Simulation summary

Q: What does DFT (PBEsol) give for the (001) surface plane of Ni₃Sb₄ [C2/m] (5.2 Å film)?
A: The mean nearest-neighbour distance is 2.537 Å, the distance between the top and bottom atomic planes of the slab is 3.396 Å and the shortest interatomic distance d_min is 2.508 Å.